First-principles data

The band of the O-H stretch of hydrogen-bonded OH bonded to Si (one mode per cell) at the reacting site before the step O-HfCl3* + H2Se → O-HfCl2(SeH)* + HCl (earlier: HfCl4 binds at O-H and loses Cl as HCl) on low-cristobalite SiO<sub>2</sub>(101) (single-silanol coverage: 4.9 nm⁻²) (computational cell 1.6 nm² in area) was studied in GGA-PBEsol (remark: not checked against measurements), where its infrared intensity (per cell, field normal to the surface) equals 140 km/mol.